Computed values

r2SCAN+rVV10 predicts that the reaction N-InMe2* + NH3 + NH3 → N-InMe(NH2)* + CH4 + NH3 (co-reactant's ligand exchange; following N-H* + InMe3 → N-InMe2* + CH4; the grafted In is bonded to one N and two NH2 of the surface) on NH2/NH-terminated β-Si3N4(0001) (6.0 NH2 nm⁻², 6.0 NH nm⁻²) (cell cross-section 1.50 nm² parallel to the surface) has an In-N bond length of the newly formed bond in the product of 2.14 Å.